Computed values

Calculations on triclinic C14H7ClN4O5 in P-1, #2 with r²SCAN+rVV10 shifted to the HSE06 gap yield a direct absorption onset at α = 1 μm⁻¹ of 3.25 eV, a calculated absorption onset relative to the band gap of 0.01 eV, a direct absorption onset at α = 10 μm⁻¹ of 3.27 eV, an α_dir(589 nm) of 0.00 per μm and a theoretical maximum power conversion efficiency of a 0.5 μm thick solar cell from direct absorption of 2.6 %.

With r²SCAN shifted to the HSE06 gap + spin-orbit coupling, we obtain for orthorhombic Li3At2Cl in Imm2, #44 a direct absorption onset at α = 1 μm⁻¹ of 3.50 eV, a calculated absorption onset relative to the band gap of 0.10 eV, a direct absorption onset at α = 10 μm⁻¹ of 4.63 eV, an α_dir(589 nm) of 0.00 per μm and a theoretical maximum power conversion efficiency of a 0.5 μm thick solar cell from direct absorption of 1.3 %.